{"compound": "Ni2RhAl5", "space_group": "Imm2", "method": "DFT-r2SCAN", "density of states N(E) averaged over approximately EF ± 0.2 eV [states/eV per atom]": 0.294}